Relaxed structures from a DFT study of an O vacancy holding one H in amorphous In-Sn oxide (In:Sn = 5:1)

They can include metastable forms and reference structures, such as a clean host or a free molecule. Learned potentials proposed many of the starting structures, and made any amorphous part.

A periodic cell (HIn50O94Sn10, charge +1), relaxed in HSE06:
155
Lattice="12.5885 0 0 0 12.5885 0 0 0 12.5885" pbc="T T T"
O 8.57 5.617 0.087
In 7.728 7.623 0.102
Sn 10.551 5.919 0.152
In 4.321 6.191 0.299
In 1.353 7.213 0.344
In 6.846 4.411 0.396
O 2.272 2.598 0.498
In 0.196 3.322 0.506
O 10.66 3.791 0.455
O 0.904 9.318 0.893
O 4.603 4.031 1.006
O 6.24 6.369 0.973
In 4.315 9.6 1.047
O 3.688 11.665 0.971
O 6.776 0.212 1.096
In 11.259 9.181 1.064
O 10.141 11.067 1.134
O 12.07 7.045 1.327
In 1.866 0.508 1.504
In 7.941 10.765 1.504
O 2.64 6.09 1.636
O 9.423 1.618 1.709
O 12.526 1.548 1.755
In 10.989 0.18 1.891
O 8.185 8.57 2.043
In 2.844 3.806 2.204
O 5.895 10.224 2.29
O 7.558 3.746 2.426
In 9.688 3.673 2.406
O 0.587 4.235 2.401
O 10.234 5.728 2.385
In 5.094 12.232 2.402
In 7.575 1.357 2.766
O 3.409 8.95 2.931
O 1.247 11.662 2.858
In 1.219 9.552 2.996
O 2.365 1.853 3.151
In 6.426 8.254 3.175
O 11.492 9.153 3.164
In 12.373 6.027 3.264
O 7.902 11.825 3.292
O 5.609 1.293 3.543
O 5.261 6.591 3.501
In 9.675 7.532 3.457
In 3.182 6.812 3.602
In 0.35 2.526 3.726
In 6.814 5.159 3.766
O 10.809 2.844 3.944
O 1.157 7.467 3.95
O 11.066 12.203 3.872
O 3.121 4.692 4.021
O 7.795 6.89 4.296
O 3.99 11.834 4.359
In 1.948 12.359 4.74
O 8.137 1.687 4.817
O 9.18 9.022 4.809
O 10.936 6.337 4.92
In 3.995 9.762 4.923
In 10.871 10.348 4.899
O 6.068 9.288 4.962
O 1.824 10.164 4.997
In 7.625 10.74 5.04
In 10.018 0.873 5.105
O 0.217 4.283 5.145
O 0.497 1.119 5.225
O 8.637 4.428 5.229
O 5.969 4.135 5.334
In 4.025 3.546 5.405
In 5.189 0.625 5.501
O 3.341 7.706 5.63
In 10.653 4.167 5.652
O 9.331 11.59 5.792
Sn 7.519 3.07 6.131
In 1.352 8.464 6.116
O 3.507 1.754 6.16
In 7.962 7.702 6.218
O 11.857 9.024 6.257
O 6.305 11.756 6.439
O 10.698 2.138 6.633
Sn 1.208 4.694 6.761
O 3.159 4.852 6.802
In 11.144 7.144 6.9
O 6.102 1.96 6.969
O 7.959 9.581 7.049
O 0.701 6.599 7.08
In 4.291 6.627 7.107
O 4.023 10.042 7.069
In 12.532 0.835 7.183
O 11.41 11.658 7.176
O 1.866 12.47 7.253
O 6.154 7.544 7.375
In 5.985 9.848 7.638
O 11.098 4.856 7.701
O 9.208 6.789 7.67
O 1.129 2.994 7.789
In 9.122 11.168 7.867
O 8.537 0.538 8.019
O 8.305 3.528 7.974
O 1.508 9.519 8.01
In 3.014 1.665 8.277
Sn 2.809 11.054 8.309
In 6.439 0.313 8.367
O 5.372 5.176 8.438
In 12.09 10.131 8.366
In 9.801 1.948 8.562
O 4.285 12.495 8.584
O 3.021 6.797 8.894
O 11.649 8.062 8.87
Sn 9.544 5.2 9.039
O 11.869 1.438 9.078
O 7.152 11.016 9.086
In 6.626 3.66 9.413
In 12.422 3.652 9.428
In 0.674 6.72 9.37
In 6.57 7.047 9.436
O 10.091 10.341 9.486
O 5.391 9.045 9.554
O 3.475 3.227 9.705
Sn 3.938 5.197 9.841
O 7.758 5.379 9.837
O 6.41 1.697 9.879
O 0.281 11.387 9.887
O 2.24 0.79 10.025
O 10.18 3.419 10.002
O 2.947 10.44 10.336
In 3.555 8.356 10.428
In 10.151 8.367 10.437
O 10.522 6.207 10.546
O 7.934 8.245 10.523
Sn 0.34 0.655 10.732
O 4.941 6.729 10.778
Sn 6.698 10.058 10.826
O 1.346 8.024 10.9
O 5.487 4.173 11.141
O 8.648 0.505 11.177
O 0.327 2.653 11.163
H 0.28 5.211 11.282
O 5.674 11.753 11.261
In 3.603 12.304 11.31
In 10.004 11.432 11.439
In 0.941 10.164 11.475
O 2.928 5.072 11.581
O 11.442 9.77 11.628
Sn 6.689 0.905 11.746
O 11.217 0.552 11.907
Sn 3.804 3.152 11.85
In 9.665 2.166 12.005
O 8.239 10.449 12.049
O 4.65 1.395 12.075
O 7.618 2.671 12.244
O 0.1 5.389 12.216
O 1.417 12.22 12.218
O 5.99 9.003 12.399
O 9.917 7.877 12.587
O 3.36 8.127 12.559

A periodic cell (HIn50O94Sn10, charge +1), relaxed in r2SCAN:
155
Lattice="12.5885 0 0 0 12.5885 0 0 0 12.5885" pbc="T T T"
O 8.63 5.609 0.022
In 7.78 7.612 0.04
O 3.371 8.026 0.046
Sn 10.625 5.887 0.158
In 1.35 7.036 0.237
In 6.901 4.412 0.384
In 4.366 6.132 0.352
O 2.273 2.592 0.494
In 0.23 3.332 0.486
O 10.678 3.746 0.462
O 0.929 9.279 0.859
O 4.636 4.011 1.022
O 6.309 6.383 0.985
In 11.298 9.184 1.018
In 4.312 9.577 1.044
O 3.682 11.64 0.95
O 6.83 0.189 1.081
O 10.166 11.069 1.117
O 12.117 7.04 1.301
In 1.877 0.519 1.507
In 7.996 10.772 1.508
O 2.625 5.989 1.634
O 9.431 1.607 1.699
O 12.566 1.589 1.78
In 11.04 0.198 1.867
O 8.236 8.567 1.973
O 5.935 10.186 2.236
In 2.892 3.768 2.251
O 10.242 5.729 2.339
O 7.567 3.726 2.418
In 9.712 3.66 2.4
In 5.126 12.207 2.37
O 0.579 4.234 2.467
In 7.586 1.377 2.761
O 3.425 8.932 2.921
In 1.243 9.564 2.931
O 1.229 11.672 2.852
In 6.439 8.209 3.092
O 11.461 9.137 3.137
O 2.408 1.852 3.178
In 12.362 6.045 3.222
O 7.847 11.838 3.299
O 5.252 6.554 3.447
In 9.704 7.571 3.427
O 5.595 1.32 3.474
In 3.176 6.786 3.573
In 0.393 2.565 3.818
In 6.782 5.111 3.792
O 10.994 12.221 3.847
O 1.149 7.484 3.886
O 10.817 2.84 3.96
O 3.117 4.702 4.064
O 7.805 6.869 4.215
O 4.031 11.796 4.326
O 9.154 9.048 4.792
In 1.986 12.326 4.77
O 8.079 1.681 4.852
O 10.948 6.31 4.869
O 6.071 9.228 4.928
In 3.994 9.722 4.934
In 10.88 10.395 4.922
O 1.823 10.133 4.965
In 7.602 10.72 5.024
In 9.999 0.891 5.137
O 0.506 1.068 5.207
O 8.594 4.436 5.248
In 5.218 0.659 5.43
O 5.87 4.137 5.388
O 0.258 4.125 5.501
In 3.856 3.587 5.56
In 10.66 4.16 5.636
O 3.322 7.656 5.591
O 9.272 11.614 5.817
In 1.266 8.374 5.924
In 7.875 7.708 6.139
O 3.496 1.683 6.159
Sn 7.466 3.083 6.164
O 11.811 8.958 6.198
O 6.262 11.756 6.432
O 10.739 2.131 6.669
In 11.053 7.129 6.887
O 11.537 11.563 6.861
O 6.039 1.972 7.019
O 2.947 4.787 7.03
O 7.907 9.565 7.043
In 4.236 6.539 7.061
O 0.656 6.665 7.086
O 3.95 9.988 7.096
In 12.568 0.769 7.169
O 1.912 12.339 7.202
Sn 0.922 4.619 7.308
O 6.084 7.518 7.31
O 11.013 4.983 7.603
In 5.929 9.851 7.61
O 9.075 6.831 7.675
O 1.218 2.54 7.917
In 9.027 11.186 7.864
O 8.528 0.605 7.99
O 8.298 3.532 8.001
O 1.464 9.326 7.997
In 3.185 1.538 8.296
In 12.035 10.202 8.29
In 6.44 0.312 8.355
O 5.366 5.141 8.407
Sn 2.718 10.958 8.39
In 9.9 1.92 8.616
O 4.301 12.357 8.708
O 11.588 8.148 8.833
H 0.986 2.591 8.861
Sn 9.443 5.163 8.941
O 3.111 6.884 8.925
In 1.014 7.473 9.019
O 11.73 0.968 9.091
O 7.168 11.033 9.072
In 6.61 7.044 9.347
In 6.61 3.629 9.435
O 10.127 10.432 9.435
O 5.48 9.016 9.522
O 3.501 3.205 9.707
O 0.596 11.3 9.716
Sn 3.95 5.192 9.839
O 6.324 1.668 9.891
O 7.724 5.367 9.884
O 10.193 3.445 10.019
O 2.287 0.834 10.081
In 12.289 4.515 10.12
O 10.607 6.091 10.385
In 10.183 8.37 10.393
O 3.042 10.366 10.409
O 7.994 8.234 10.477
In 3.765 8.355 10.576
Sn 0.351 0.657 10.697
O 5.033 6.673 10.791
Sn 6.745 10.057 10.805
O 1.42 8.064 10.926
O 8.671 0.504 11.125
O 0.273 2.692 11.054
O 5.492 4.152 11.167
O 5.721 11.733 11.286
In 3.654 12.289 11.299
In 10.021 11.454 11.43
In 1.006 10.169 11.495
O 2.92 5.083 11.579
O 11.487 9.83 11.565
Sn 6.713 0.899 11.748
Sn 3.813 3.123 11.848
O 11.261 0.547 11.955
In 9.704 2.169 11.972
O 8.283 10.394 12.041
O 4.671 1.372 12.145
O 0.009 5.325 12.071
O 7.649 2.675 12.192
O 1.387 12.213 12.21
O 5.929 8.959 12.303
O 10.003 7.85 12.487

A periodic cell (HIn50O94Sn10, charge +1), relaxed in HSE06:
155
Lattice="12.5885 0 0 0 12.5885 0 0 0 12.5885" pbc="T T T"
O 8.637 5.601 -0.001
In 7.789 7.603 0.046
O 3.378 8.047 0.032
Sn 10.619 5.871 0.172
In 1.351 7.029 0.218
In 4.362 6.139 0.336
In 6.906 4.41 0.378
O 2.258 2.617 0.473
In 0.208 3.315 0.482
O 10.658 3.721 0.469
O 6.305 6.357 0.918
O 0.908 9.277 0.861
O 4.617 4.016 1.003
In 11.284 9.165 1.026
In 4.34 9.57 1.048
O 3.69 11.62 0.966
O 6.796 0.19 1.103
O 10.171 11.073 1.126
O 12.134 7.018 1.281
In 1.843 0.524 1.514
In 7.994 10.764 1.518
O 2.633 6.013 1.621
O 9.419 1.6 1.727
O 12.539 1.566 1.773
In 11.008 0.193 1.909
O 8.225 8.553 1.979
In 2.88 3.779 2.229
O 10.241 5.73 2.327
O 5.939 10.195 2.257
O 7.57 3.749 2.422
In 9.703 3.658 2.414
In 5.108 12.197 2.392
O 0.581 4.235 2.459
In 7.586 1.343 2.778
O 1.245 11.643 2.843
O 3.446 8.929 2.918
In 1.289 9.542 2.906
O 2.391 1.871 3.128
In 6.465 8.234 3.127
O 11.399 9.084 3.128
In 12.365 6.056 3.195
O 7.902 11.814 3.307
O 5.28 6.576 3.404
O 5.617 1.26 3.52
In 9.707 7.569 3.453
In 3.201 6.781 3.564
In 0.405 2.571 3.815
In 6.793 5.126 3.792
O 10.848 2.856 3.942
O 1.167 7.48 3.862
O 11 12.196 3.875
O 3.171 4.7 4.032
O 7.807 6.875 4.25
O 4.005 11.791 4.362
O 8.127 1.686 4.838
O 10.975 6.305 4.849
O 9.135 9.051 4.81
In 1.952 12.259 4.766
O 6.077 9.248 4.938
In 4.002 9.711 4.939
O 1.833 10.096 4.947
In 10.868 10.37 4.936
In 7.612 10.737 5.048
In 10.004 0.86 5.153
O 0.549 1.067 5.188
O 8.623 4.418 5.221
O 5.898 4.126 5.367
In 5.184 0.65 5.474
O 0.272 4.117 5.528
In 3.877 3.634 5.574
In 10.683 4.157 5.618
O 3.325 7.651 5.586
In 1.256 8.356 5.904
O 9.288 11.599 5.867
Sn 7.492 3.083 6.136
O 3.537 1.749 6.206
In 7.867 7.725 6.163
O 11.815 8.93 6.17
O 6.275 11.762 6.44
O 10.749 2.118 6.64
O 11.605 11.546 6.83
In 11.064 7.119 6.88
O 6.101 1.96 6.999
O 2.936 4.831 7.006
In 0.009 0.767 7.141
In 4.216 6.577 7.098
O 0.66 6.678 7.106
O 7.89 9.572 7.067
O 3.972 9.964 7.096
O 1.925 12.32 7.19
Sn 0.928 4.625 7.327
O 6.08 7.519 7.344
O 10.992 4.985 7.575
O 9.094 6.841 7.643
In 5.935 9.875 7.64
O 1.242 2.537 7.897
In 9.001 11.173 7.905
O 8.298 3.537 7.976
O 1.464 9.371 7.994
O 8.563 0.59 8.063
In 3.185 1.554 8.318
In 12.034 10.231 8.306
In 6.466 0.338 8.364
O 5.325 5.124 8.4
Sn 2.768 10.97 8.361
In 9.937 1.94 8.584
O 4.324 12.379 8.632
H 0.952 2.568 8.82
O 11.593 8.184 8.828
Sn 9.437 5.171 8.907
O 3.092 6.892 8.943
O 11.776 1.02 9.047
In 1.013 7.53 9.009
O 7.15 11.045 9.096
In 6.603 3.642 9.411
In 6.603 7.068 9.375
O 10.119 10.433 9.449
O 5.475 9.041 9.549
O 3.471 3.216 9.732
Sn 3.948 5.196 9.847
O 7.712 5.378 9.823
O 0.493 11.309 9.79
O 6.35 1.687 9.899
O 10.184 3.452 9.991
O 2.281 0.775 10.052
In 12.249 4.481 10.112
O 10.593 6.099 10.334
In 10.19 8.356 10.397
O 3.02 10.385 10.367
O 7.993 8.244 10.494
In 3.749 8.372 10.57
Sn 0.341 0.653 10.683
O 5.019 6.69 10.769
Sn 6.737 10.072 10.832
O 1.409 8.078 10.928
O 0.264 2.676 11.058
O 5.482 4.158 11.147
O 8.637 0.482 11.204
O 5.695 11.74 11.291
In 3.621 12.283 11.338
In 10.014 11.444 11.448
In 0.971 10.176 11.508
O 2.924 5.109 11.576
O 11.458 9.807 11.589
Sn 6.686 0.901 11.766
Sn 3.807 3.139 11.849
O 11.243 0.542 11.905
In 9.677 2.143 11.997
O 4.649 1.381 12.119
O 12.552 5.304 12.051
O 8.272 10.399 12.061
O 7.63 2.662 12.228
O 1.402 12.226 12.215
O 5.949 8.968 12.325
O 10.007 7.823 12.49

A periodic cell (HIn50O94Sn10, charge +1), relaxed in r2SCAN:
155
Lattice="12.5885 0 0 0 12.5885 0 0 0 12.5885" pbc="T T T"
O 8.728 5.57 0.144
Sn 10.739 5.87 0.061
In 7.931 7.568 0.056
O 3.321 7.977 0.144
In 1.36 7.052 0.286
In 6.92 4.441 0.39
In 4.376 6.159 0.43
O 2.309 2.603 0.531
O 10.719 3.77 0.502
In 0.226 3.315 0.557
O 6.363 6.457 0.904
O 0.943 9.31 0.904
O 4.665 4.06 1.01
In 11.325 9.197 1.049
O 3.703 11.712 0.999
O 6.851 0.193 1.062
In 4.178 9.622 1.091
O 10.127 11.059 1.127
O 12.125 7.014 1.329
In 7.982 10.777 1.514
In 1.915 0.494 1.55
O 9.429 1.63 1.701
O 2.631 5.95 1.687
In 11.034 0.207 1.828
O 0.001 1.562 1.809
O 8.254 8.569 1.98
O 5.918 10.107 2.168
In 2.894 3.769 2.269
In 9.716 3.694 2.404
O 7.571 3.751 2.425
In 5.213 12.178 2.413
O 0.602 4.211 2.495
O 10.313 5.725 2.478
In 7.584 1.411 2.761
O 1.265 11.677 2.924
O 3.392 8.92 2.966
In 1.219 9.57 3.005
In 6.444 8.203 3.089
O 2.411 1.849 3.223
O 11.523 9.161 3.165
In 12.385 6.003 3.293
O 7.654 11.825 3.305
O 5.268 6.524 3.351
In 9.726 7.553 3.428
O 5.596 1.358 3.489
In 3.19 6.761 3.609
In 0.384 2.526 3.82
In 6.812 5.118 3.82
O 10.938 12.215 3.804
O 10.807 2.832 3.969
O 1.159 7.446 3.967
O 3.184 4.667 4.083
O 7.816 6.884 4.234
O 4.064 11.785 4.312
O 8.118 1.699 4.838
O 9.236 9.015 4.81
In 2.019 12.379 4.834
O 6.078 9.221 4.928
In 4.011 9.732 4.932
In 10.925 10.42 4.93
O 10.947 6.316 5.015
O 1.857 10.143 5.024
In 7.641 10.66 5.023
In 10.038 0.904 5.151
O 0.415 1.026 5.216
O 8.605 4.457 5.267
In 5.267 0.595 5.435
O 0.242 4.212 5.365
O 5.922 4.177 5.431
In 3.976 3.452 5.476
In 10.649 4.18 5.619
O 3.391 7.631 5.614
O 9.286 11.602 5.775
In 1.366 8.371 5.996
O 3.479 1.586 6.1
Sn 7.502 3.069 6.186
In 8.045 7.596 6.195
O 11.915 9.034 6.223
O 6.312 11.696 6.432
O 10.683 2.171 6.722
O 3.131 4.738 6.929
In 11.17 7.226 6.925
O 6.037 1.95 6.966
In 4.363 6.494 7.044
O 11.464 11.633 6.96
Sn 1.153 4.549 7.101
O 0.689 6.575 7.119
O 8.021 9.479 7.06
O 4.007 9.998 7.082
In 12.539 0.882 7.232
O 1.845 12.333 7.242
O 6.226 7.44 7.288
In 6.007 9.771 7.541
O 9.299 6.649 7.7
O 1.156 2.665 7.794
O 11.131 4.654 7.81
In 9.074 11.181 7.842
O 8.469 0.573 7.921
O 8.304 3.553 8.006
O 1.519 9.312 8.038
H 11.433 3.768 8.073
In 2.995 1.598 8.27
In 12.096 10.235 8.311
In 6.384 0.284 8.362
Sn 2.784 10.967 8.368
O 5.443 5.147 8.454
O 4.256 12.453 8.629
In 9.785 1.839 8.706
O 3.216 6.885 8.892
O 11.674 8.159 8.853
O 7.184 11.004 9.026
In 1.101 7.407 9.076
O 11.67 0.989 9.155
Sn 9.538 5.109 9.172
In 6.622 7.035 9.395
O 5.53 8.959 9.436
In 6.689 3.641 9.455
O 10.127 10.41 9.456
O 3.348 3.288 9.736
O 0.576 11.328 9.768
O 6.367 1.689 9.868
Sn 4.017 5.229 9.864
O 7.754 5.389 9.97
O 2.287 0.862 10.114
O 9.931 3.329 10.134
In 0.887 4.439 10.234
In 10.223 8.395 10.409
O 3.075 10.411 10.387
O 10.571 6.207 10.504
O 7.98 8.231 10.559
Sn 0.351 0.676 10.714
In 3.875 8.439 10.696
Sn 6.708 10.089 10.768
O 5.038 6.678 10.874
O 1.473 8.105 10.957
O 8.687 0.513 11.109
O 5.475 4.145 11.137
O 0.302 2.679 11.15
O 5.73 11.822 11.159
In 3.652 12.317 11.316
In 10.001 11.45 11.445
In 1.015 10.181 11.508
O 2.855 5.072 11.551
O 11.491 9.852 11.598
Sn 6.724 0.922 11.733
Sn 3.828 3.13 11.866
O 11.258 0.544 12.009
In 9.707 2.193 11.995
O 4.692 1.394 12.146
O 0.147 5.316 12.093
O 5.536 9.156 12.101
O 8.216 10.379 12.054
O 7.636 2.686 12.224
O 1.407 12.219 12.236
O 10.065 7.859 12.529

A periodic cell (HIn50O94Sn10, charge +1), relaxed in HSE06:
155
Lattice="12.5885 0 0 0 12.5885 0 0 0 12.5885" pbc="T T T"
O 8.765 5.545 0.147
In 7.975 7.529 0.076
In 1.373 6.994 0.238
O 3.309 7.981 0.153
In 6.932 4.433 0.402
In 4.381 6.169 0.425
O 2.299 2.644 0.506
In 0.218 3.293 0.541
O 10.724 3.76 0.497
O 6.374 6.426 0.825
O 0.899 9.289 0.899
O 4.669 4.066 0.995
In 11.303 9.172 1.048
O 3.687 11.709 1.023
O 6.811 0.201 1.093
In 4.17 9.624 1.115
O 10.127 11.06 1.133
O 12.138 6.941 1.262
In 7.976 10.768 1.524
In 1.881 0.476 1.551
O 9.423 1.637 1.715
O 2.644 5.95 1.68
O 12.571 1.535 1.792
In 11.001 0.206 1.854
O 8.241 8.552 1.985
In 2.891 3.771 2.249
O 5.908 10.129 2.188
In 9.725 3.704 2.406
O 7.586 3.777 2.436
In 5.179 12.185 2.426
O 0.604 4.204 2.485
O 10.313 5.733 2.529
In 7.599 1.373 2.783
O 1.253 11.63 2.902
O 3.388 8.916 2.969
In 1.212 9.526 2.98
In 6.47 8.242 3.132
O 2.401 1.852 3.155
In 12.377 6.004 3.246
O 11.49 9.101 3.151
O 5.302 6.559 3.304
O 7.754 11.8 3.309
O 5.633 1.29 3.539
In 9.737 7.543 3.487
In 3.214 6.752 3.595
In 0.405 2.528 3.808
In 6.832 5.143 3.818
O 10.945 12.187 3.822
O 10.846 2.843 3.946
O 1.167 7.421 3.933
O 3.257 4.665 4.042
O 7.814 6.899 4.287
O 4.022 11.784 4.351
O 8.177 1.701 4.827
O 9.224 9.029 4.828
In 1.962 12.285 4.817
O 6.077 9.261 4.934
In 4.004 9.721 4.932
O 10.985 6.31 5.035
O 1.841 10.096 4.998
In 10.921 10.402 4.956
In 7.656 10.689 5.049
In 10.06 0.877 5.157
O 0.463 1.028 5.191
O 8.65 4.442 5.258
O 0.27 4.186 5.419
O 5.969 4.159 5.4
In 5.223 0.589 5.483
In 4.012 3.513 5.495
In 10.689 4.172 5.6
O 3.383 7.63 5.601
O 9.307 11.597 5.842
In 1.337 8.339 5.964
O 3.528 1.67 6.14
Sn 7.54 3.067 6.158
In 8.031 7.616 6.235
O 11.902 8.994 6.212
O 6.323 11.71 6.443
O 10.703 2.16 6.69
O 3.13 4.798 6.894
In 11.177 7.198 6.95
O 11.578 11.619 6.883
O 6.106 1.945 6.956
Sn 1.18 4.549 7.143
O 0.698 6.59 7.148
In 4.333 6.552 7.086
O 7.993 9.493 7.078
O 4.02 9.976 7.077
In 12.58 0.887 7.201
O 1.879 12.319 7.219
O 6.212 7.448 7.326
In 6.002 9.802 7.566
O 9.291 6.677 7.705
O 1.193 2.64 7.779
O 11.065 4.683 7.805
In 9.027 11.175 7.888
O 8.503 0.568 8.01
O 8.296 3.565 7.991
O 1.516 9.354 8.01
H 11.485 3.88 8.139
In 2.996 1.583 8.264
In 12.09 10.255 8.296
Sn 2.822 10.973 8.341
In 6.409 0.318 8.377
O 5.391 5.138 8.451
O 4.285 12.463 8.557
In 9.84 1.878 8.657
O 3.193 6.894 8.91
O 11.676 8.187 8.86
O 11.7 1.006 9.107
In 1.115 7.491 9.053
O 7.158 11.02 9.054
Sn 9.501 5.108 9.158
In 6.662 3.648 9.416
In 6.611 7.065 9.426
O 5.53 8.985 9.456
O 10.117 10.416 9.456
O 3.257 3.323 9.783
O 0.485 11.311 9.817
O 6.371 1.709 9.886
Sn 4.012 5.248 9.883
O 7.721 5.393 9.934
O 2.276 0.791 10.065
O 9.905 3.327 10.124
In 0.953 4.336 10.194
O 3.057 10.427 10.344
In 10.216 8.404 10.407
O 10.53 6.213 10.478
O 7.967 8.238 10.598
Sn 0.336 0.647 10.691
In 3.871 8.473 10.719
Sn 6.683 10.113 10.796
O 5.027 6.709 10.86
O 1.466 8.117 10.954
O 0.314 2.63 11.147
O 5.449 4.151 11.104
O 8.644 0.492 11.202
O 5.702 11.844 11.166
In 3.621 12.314 11.335
In 0.971 10.173 11.52
In 9.982 11.448 11.467
O 2.866 5.128 11.567
O 11.45 9.842 11.613
Sn 6.695 0.931 11.758
Sn 3.83 3.155 11.876
O 11.24 0.538 11.963
In 9.683 2.185 11.988
O 0.15 5.271 12.012
O 4.661 1.405 12.124
O 5.467 9.216 12.097
O 8.188 10.386 12.073
O 7.617 2.683 12.25
O 1.418 12.214 12.227
O 10.081 7.832 12.519
Sn 10.761 5.843 12.58
